DFT results

Task: estimate the r²SCAN+rVV10 result for the band of the bend of OH bonded to Si (mixed with the Si-O stretch of OH bonded to Si; the higher in wavenumber of 2 such; one mode per cell) at the reacting site after the step O-H* + HfCl4 → O-HfCl3* + HCl on alpha-cristobalite SiO2 (101) surface carrying 4.9 × 10¹⁴ single silanols/cm² (slab model with a cell area of 1.6 nm²) (remark: such values missed their lab check in r2SCAN+rVV10; the product may have lower forms).
Answer: harmonic wavenumber 910 cm-1